am-InGaZnO$_4$, O atom (bonded to 1 In and 2 Ga; 3.12 Å from the defect) at an O vacancy holding one H (charge -1; as H on metal; the missing O was bonded to 1 In, 1 Ga and 2 Zn; nearest metals Ga at 2.0 Å, In at 2.1 Å, Zn at 2.3 Å, Zn at 2.4 Å and In at 3.6 Å) by LAK on r2SCAN geometries (remark: such values missed their lab check; a learned potential made the glass; it may ionize in a larger cell; metals trap two of the electrons, and in HSE06 such forms are almost never as stable as charge +1) -> nuclear quadrupole coupling constant C_Q of ¹⁷O 5.05 MHz
amorphous indium gallium zinc oxide with an atomic ratio of In:Ga:Zn = 10:1:1, O atom (bonded to 3 In and 1 Zn; 3.19 Å from the defect) at an O vacancy (charge 0; the missing O was bonded to 3 In; nearest metals In at 2.0 Å, In at 2.1 Å, In at 2.3 Å, In at 2.9 Å and Zn at 3.2 Å) by r2SCAN (remark: such values missed their lab check; a learned potential made the glass; it may ionize in a larger cell) -> nuclear quadrupole coupling constant C_Q of ¹⁷O 1.67 MHz, electric field gradient asymmetry parameter 0.13
am-In$_2$O$_3$, O atom (bonded to 3 In at 2.04 to 2.06 Å), no defects, quench #2 by HSE06 on r2SCAN geometries (remark: such values missed their lab check; a learned potential made the glass) -> nuclear quadrupole coupling constant C_Q of ¹⁷O 5.77 MHz
amorphous In-Zn oxide (In:Zn = 1:5), O atom (bonded to 5 Zn; 3.56 Å from the defect) at interstitial H (charge +1; as a hydroxyl; nearest metals Zn at 2.4 Å, Zn at 2.5 Å, Zn at 2.5 Å, Zn at 2.6 Å and Zn at 2.7 Å) by r2SCAN (remark: such values missed their lab check; a learned potential made the glass; includes a lasting rearrangement of the glass) -> nuclear quadrupole coupling constant C_Q of ¹⁷O 1.40 MHz, electric field gradient asymmetry parameter 0.18
amorphous indium gallium zinc oxide with an atomic ratio of In:Ga:Zn = 4:2:3, O atom (bonded to 1 In, 1 Ga and 1 Zn; 3.99 Å from the defect) at an O vacancy holding one H (charge +1; as H on metal; the missing O was bonded to 3 In and 1 Zn; nearest metals In at 1.9 Å, Zn at 2.0 Å, In at 2.5 Å, In at 3.1 Å and Zn at 3.5 Å) by HSE06 on r2SCAN geometries (remark: such values missed their lab check; a learned potential made the glass) -> nuclear quadrupole coupling constant C_Q of ¹⁷O 4.38 MHz
amorphous indium gallium zinc oxide with an atomic ratio of In:Ga:Zn = 1:3:6, O atom (bonded to 1 Ga and 2 Zn; 2.89 Å from the defect) at an O vacancy holding one H (charge -1; as H on metal; the missing O was bonded to 1 Ga and 3 Zn; nearest metals Ga at 1.8 Å, Zn at 1.9 Å, Zn at 2.2 Å, Zn at 2.6 Å and Zn at 3.3 Å) by LAK on r2SCAN geometries (remark: such values missed their lab check; a learned potential made the glass; metals trap two of the electrons, and in HSE06 such forms are almost never as stable as charge +1) -> nuclear quadrupole coupling constant C_Q of ¹⁷O 5.29 MHz
non-crystalline In-Ga oxide of metal composition In:Ga = 2:1, O atom (bonded to 1 In and 2 Ga; to 2 In and 2 Ga without the defect; 3.91 Å from the defect) at interstitial H (charge -1; as H on metal; nearest metals In at 1.9 Å, In at 1.9 Å, Ga at 2.5 Å, Ga at 2.6 Å and In at 3.2 Å) by LAK on r2SCAN geometries (remark: such values missed their lab check; a learned potential made the glass; usually not the lowest form at this charge; includes a lasting rearrangement of the glass) -> nuclear quadrupole coupling constant C_Q of ¹⁷O 3.55 MHz
amorphous indium gallium zinc oxide with an atomic ratio of In:Ga:Zn = 2:1:1, O atom (neighbours Ga at 1.80 Å (which has 4 O), In at 2.05 Å (6 O), In at 2.16 Å (6 O); 2.2 Å from the defect) at an O vacancy (charge +2; the missing O was bonded to 1 In and 2 Ga; nearest metals Ga at 2.3 Å, In at 2.5 Å, Ga at 2.6 Å, In at 3.1 Å and In at 3.6 Å) by HSE06 on r2SCAN geometries (remark: such values missed their lab check; a learned potential made the glass) -> nuclear quadrupole coupling constant C_Q of ¹⁷O 4.71 MHz, electric field gradient asymmetry parameter 0.57
amorphous Ga-Zn oxide (Ga:Zn = 5:1), O atom (bonded to 3 Ga at 1.83 to 1.97 Å), defect-free, quenched sample 2 by LAK on r2SCAN geometries (remark: such values missed their lab check; a learned potential made the glass) -> nuclear quadrupole coupling constant C_Q of ¹⁷O 4.65 MHz
non-crystalline In-Ga oxide of metal composition In:Ga = 1:2, O atom (bonded to 2 In and 2 Ga; 3.42 Å from the defect) at an O vacancy holding one H (charge -1; as H on metal; the missing O was bonded to 4 In; nearest metals In at 2.0 Å, In at 2.1 Å, In at 2.2 Å, In at 2.8 Å and Ga at 3.3 Å) by LAK on r2SCAN geometries (remark: such values missed their lab check; a learned potential made the glass; metals trap two of the electrons, and in HSE06 such forms are almost never as stable as charge +1) -> nuclear quadrupole coupling constant C_Q of ¹⁷O 2.91 MHz
amorphous In-Ga oxide (In:Ga = 1:5), O atom (bonded to 1 In and 2 Ga; 3.12 Å from the defect) at interstitial H (charge -1; as a hydroxyl; nearest metals Ga at 2.5 Å, Ga at 2.5 Å, Ga at 2.7 Å, Ga at 3.0 Å and Ga at 3.1 Å) by LAK on r2SCAN geometries (remark: such values missed their lab check; a learned potential made the glass; metals trap two of the electrons, and in HSE06 such forms are almost never as stable as charge +1; includes a lasting rearrangement of the glass; the sign means little, as η is near 1) -> nuclear quadrupole coupling constant C_Q of ¹⁷O 4.91 MHz
amorphous indium gallium zinc oxide with an atomic ratio of In:Ga:Zn = 2:1:2, O atom (bonded to 2 In and 1 Zn; to 2 In and 2 Zn without the defect; 1.46 Å from the defect) at interstitial H (charge -1; as a hydroxyl; nearest metals Zn at 2.3 Å, Zn at 2.4 Å, In at 2.5 Å, In at 2.7 Å and In at 3.3 Å) by HSE06 on r2SCAN geometries (remark: such values missed their lab check; a learned potential made the glass; metals trap two of the electrons, and in HSE06 such forms are almost never as stable as charge +1; includes a lasting rearrangement of the glass) -> nuclear quadrupole coupling constant C_Q of ¹⁷O 3.43 MHz
amorphous In-Ga-Zn oxide (In:Ga:Zn = 3:1:1), O atom (bonded to 2 In and 1 Ga at 1.85 to 2.19 Å), defect-free, quenched sample 2 by r2SCAN with semicore states (remark: such values missed their lab check; a learned potential made the glass) -> nuclear quadrupole coupling constant C_Q of ¹⁷O 5.46 MHz
amorphous indium gallium zinc oxide with an atomic ratio of In:Ga:Zn = 3:1:2, O atom (bonded to 1 In, 1 Ga and 1 Zn; 3.26 Å from the defect) at an O vacancy holding one H (charge +1; as H on metal; the missing O was bonded to 3 In; nearest metals In at 2.1 Å, In at 2.2 Å, In at 2.6 Å, Zn at 3.3 Å and Zn at 3.5 Å) by r2SCAN (remark: such values missed their lab check; a learned potential made the glass) -> nuclear quadrupole coupling constant C_Q of ¹⁷O 5.02 MHz, electric field gradient asymmetry parameter 0.73
amorphous indium gallium zinc oxide with an atomic ratio of In:Ga:Zn = 1:3:2, O atom (bonded to 1 In and 2 Ga; 3.04 Å from the defect) at interstitial H (charge -1; as H on metal; nearest metals Zn at 1.6 Å, In at 2.1 Å, Ga at 2.4 Å, Ga at 3.1 Å and Ga at 3.2 Å) by r2SCAN (remark: such values missed their lab check; a learned potential made the glass; usually not the lowest form at this charge; includes a lasting rearrangement of the glass) -> nuclear quadrupole coupling constant C_Q of ¹⁷O 5.38 MHz, electric field gradient asymmetry parameter 0.51
amorphous In-Ga-Zn oxide (In:Ga:Zn = 1:1:4), O atom (bonded to 1 In, 1 Ga and 1 Zn; 2.83 Å from the defect) at an O vacancy (charge +2; the missing O was bonded to 1 In and 3 Zn; nearest metals Zn at 2.4 Å, Zn at 2.4 Å, Zn at 2.4 Å, In at 2.6 Å and Zn at 3.1 Å) by LAK on r2SCAN geometries (remark: such values missed their lab check; a learned potential made the glass; includes a lasting rearrangement of the glass) -> nuclear quadrupole coupling constant C_Q of ¹⁷O 3.76 MHz
non-crystalline In-Zn oxide of metal composition In:Zn = 1:1, O atom (bonded to 3 In and 1 Zn; 3.47 Å from the defect) at an O vacancy (charge +2; the missing O was bonded to 3 In and 1 Zn; nearest metals Zn at 2.1 Å, In at 2.2 Å, In at 2.5 Å, In at 2.7 Å and Zn at 3.4 Å) by HSE06 on r2SCAN geometries (remark: such values missed their lab check; a learned potential made the glass) -> nuclear quadrupole coupling constant C_Q of ¹⁷O 2.27 MHz
amorphous In-Ga-Zn oxide (In:Ga:Zn = 4:1:1), O atom (bonded to 3 In at 2.03 to 2.13 Å), defect-free, quenched sample 3 by HSE06 on r2SCAN geometries (remark: such values missed their lab check; a learned potential made the glass) -> nuclear quadrupole coupling constant C_Q of ¹⁷O 6.12 MHz
amorphous In-Ga-Zn oxide (In:Ga:Zn = 2:1:3), O atom (bonded to 2 In, 1 Ga and 1 Zn; to 2 In and 1 Ga without the defect; 3.03 Å from the defect) at an O vacancy (charge +2; the missing O was bonded to 2 In, 1 Ga and 1 Zn; nearest metals In at 2.2 Å, Ga at 2.3 Å, In at 2.3 Å, Zn at 2.9 Å and Zn at 3.4 Å) by r2SCAN (remark: such values missed their lab check; a learned potential made the glass; includes a lasting rearrangement of the glass; the sign means little, as η is near 1) -> nuclear quadrupole coupling constant C_Q of ¹⁷O -4.36 MHz, electric field gradient asymmetry parameter 0.94
amorphous indium gallium zinc oxide with an atomic ratio of In:Ga:Zn = 2:2:1, O atom (bonded to 2 In and 1 Ga at 1.89 to 2.09 Å), no defects, quench #2 by HSE06 on r2SCAN geometries (remark: such values missed their lab check; a learned potential made the glass) -> nuclear quadrupole coupling constant C_Q of ¹⁷O 6.26 MHz
amorphous In-Ga-Zn oxide (In:Ga:Zn = 5:1:3), O atom (bonded to 2 In and 2 Zn; 3.40 Å from the defect) at interstitial H (charge +1; as a hydroxyl; nearest metals Zn at 2.2 Å, Ga at 2.5 Å, In at 2.7 Å, In at 2.7 Å and In at 2.7 Å) by HSE06 on r2SCAN geometries (remark: such values missed their lab check; a learned potential made the glass; the structure isn't a minimum in HSE06; the sign means little, as η is near 1) -> nuclear quadrupole coupling constant C_Q of ¹⁷O 2.28 MHz
amorphous In-Ga-Zn oxide (In:Ga:Zn = 3:2:1), O atom (bonded to 1 In, 1 Ga and 1 Zn; 3.07 Å from the defect) at an O vacancy holding one H (charge +1; as H on metal; the missing O was bonded to 3 In and 1 Ga; nearest metals In at 1.9 Å, In at 2.2 Å, In at 2.6 Å, Ga at 2.7 Å and In at 3.8 Å) by HSE06 on r2SCAN geometries (remark: such values missed their lab check; a learned potential made the glass) -> nuclear quadrupole coupling constant C_Q of ¹⁷O 5.65 MHz
non-crystalline Ga-Zn oxide of metal composition Ga:Zn = 1:2, O atom (bonded to 2 Ga and 1 Zn; 2.76 Å from the defect) at interstitial H (charge -1; as a hydroxyl; nearest metals Zn at 2.4 Å, Ga at 2.5 Å, Zn at 2.5 Å, Zn at 2.5 Å and Ga at 3.0 Å) by r2SCAN (remark: such values missed their lab check; a learned potential made the glass; metals trap two of the electrons, and in HSE06 such forms are almost never as stable as charge +1) -> nuclear quadrupole coupling constant C_Q of ¹⁷O 5.00 MHz, electric field gradient asymmetry parameter 0.72